Simulation summary

Q: What does r²SCAN+rVV10 give for an isolated slab with 8 metal-atom layers built from bulk P21/c HfO$_2$ in the ($\bar{1}$01) orientation (3 HCl adsorbed on each surface per 35 Å² cell) (remark: not checked against measurements)?
A: The surface energy (mean of both faces, relative to the crystal and free HCl at 0 K) is -0.13 J m⁻², the excess energy over the bulk monoclinic (P21/c) polymorph and free HCl molecules at 0 K is -35.4 meV per cation and the average adsorption energy E$_{ads}$ per HCl molecule, referenced to the clean slab (negative if favourable) is -1.430 eV.

Task: estimate the LDA on r²SCAN+rVV10 geometries result for a slab model of the tetragonal ZrO$_2$ (112) surface (P42/nmc, free-standing, 8 cation layers) (indices w.r.t. 3.6×3.6×5.2 Å cell, 1×2 in-plane repeat, clean) (remark: not checked against measurements; it may have no barrier to the lower form; only metastable).
Answer: surface energy (mean of both faces) 1.80 J m⁻², ΔE$_{tot}$ w.r.t. the bulk P21/c phase 575.2 meV per cation and absolute electrostatic potential energy difference between the vacuum regions on either side of the slab 0.29 eV